formula & case & functional & remark & result \\
\hline
Mg-substituted rutile TiO$_2$ (8-f.u. supercell, 1 Mg_Ti, 1 oxygen vacancy) & lowest arrangement found, (110) film at +2% biaxial strain, space group P1 & HSE06 on r²SCAN+rVV10 geometries & not checked against measurements; for one orientation of the dopants & calculated band gap E$_g$ 3.81 eV \\
scandium-doped wurtzite AlN (8.33% of cation sites) & (0001) film at -1% biaxial strain, one quasi-random Al44Sc4N48 cell & r²SCAN+rVV10 & the same calculation in HSE06 missed its lab check & calculated band gap E$_g$ (counting any defect levels) 4.83 eV \\
Y,Ge-codoped polar orthorhombic (Pca2_1) Hf$_{0.5}$Zr$_{0.5}$O$_2$ with Y on 6.25% and Ge on 3.12% of the cation sites and compensating vacancies on 1.56% of the O sites & stress-free, one quasi-random Zr15Hf14Y2GeO63 cell, uniform polarization reversal with oxygen crossing the cation planes, through Pbcm & HSE06 on r²SCAN+rVV10 geometries & - & calculated band gap E$_g$ (at the transition state) 5.02 eV \\
AbA BcB-stacked WSe$_2$ bilayer at 0° twist & under a vertical pressure of 4 GPa, sites lettered from the bottom, anions in capitals & r²SCAN+rVV10 & not checked against measurements & calculated band gap E$_g$ 1.22 eV \\
HfO$_2$:Ba (3.12 cat%) in the monoclinic P21/c phase with compensating V_O on 1.56% of sites & clamped to the polar phase's (001) plane at +1% biaxial strain, in its own lowest orientation, one quasi-random Hf31BaO63 cell & PBEsol & not checked against measurements & calculated band gap E$_g$ (counting any defect levels) 3.99 eV \\
sphalerite-type AlN with Ca and Hf occupying 12.5% and 12.5% of the cation sublattice, respectively & stress-free, one quasi-random Al36Ca6Hf6N48 cell & HSE06 on r²SCAN+rVV10 geometries & this method missed its lab check & calculated band gap E$_g$ (counting any defect levels) 2.90 eV \\
zinc blende AlN with Zn on 25% of the cation sites and Ti on 25% of the cation sites & stress-free, one quasi-random Al24Zn12Ti12N48 cell & r²SCAN+rVV10 & the same calculation in HSE06 missed its lab check & calculated band gap E$_g$ (counting any defect levels) 1.23 eV \\
magnesium-doped wurtzite ZnO (75% of cation sites) & stress-free, one quasi-random Mg36Zn12O48 cell, lowest unconstrained path found for polarization reversal in 48 formula units & HSE06 on r²SCAN+rVV10 geometries & - & calculated band gap E$_g$ (at the transition state) 4.28 eV \\